Crystal  Symmetry  Method  Remark  net magnetic moment μ [μB/atom]
BC2P  Pna21  r2SCAN  -  0.00
AlWB MAB phase  -  r2SCAN  -  0.00
BeSb2  I4_1/amd  r2SCAN  -  0.00
Ag4Mg2Ac  I4/mmm  r2SCAN  -  0.00
Bi4Pb7Te11Se2  P-1  r2SCAN+rVV10  -  0.00
Ti4Li2O9  P3c1  HSE06  -  0.00
SnZrO4  P2/c  r2SCAN  -  0.00
Lu2BeO4  Pnma  r2SCAN  -  0.00
Zn2AsCl  I-42d  r2SCAN+rVV10  -  0.00
CrAgP2S6  P-31c  r2SCAN  the magnetic order is undecided  0.00
ReZr8  P-6m2  r2SCAN  the magnetic order is undecided  0.08
SnTi2CaO6  Cmc2_1  r2SCAN  -  0.00
CrFe2B12  Pnnm  r2SCAN  -  0.00
Zn4CeSr4LiP7  R3m  r2SCAN  -  0.00
AuCu9Ca2  Pmm2  r2SCAN  -  0.00
TaTiBa2O6  Fm-3m  r2SCAN  the magnetic order is undecided  0.00